Computed values

* RbCuO2 (space group Cmcm), (010) surface: DFT-r2SCAN surface energy 0.3 J/m2
* chromium selenide Cr7Se8 (space group C2/m, No. 12), (100) surface: DFT-r2SCAN surface energy 0.6 J/m2
* sodium praseodymium fluoride NaPrF4 (space group P1, No. 1): r2SCAN+rVV10 (remark: 4f moments left out) magnetic moment 0.0 μB/atom
* zirconium niobium boride Zr2NbB6 (space group P6/mmm, No. 191), temperature: 1200, phases: crystal: DFT-r2SCAN volume of the crystal at 1200 K, by ab initio dynamics 10.21 Å³ per atom